According to RPBE ΔSCF on r2SCAN+rVV10 geometries, a surface Mo atom (bonded to 10 Mo, and to Br and Hf of the adsorbate; level with the adsorbate-free surface's top heavy atom; one of 4 alike) beside intact adsorbed HfBr4 on pristine Mo(110) (adsorbed at a surface density of 0.89 × 10¹⁴ per cm²) (remark: its lab check passed, but had no case like this; partly dissociated, with a bond stretched by over 18%) has a Mo 3d5/2 core-level binding energy relative to EF (calibrated against one experimental peak) of 227.64 eV and a ΔBE(Mo 3d5/2) vs. the substrate peak of -0.26 eV.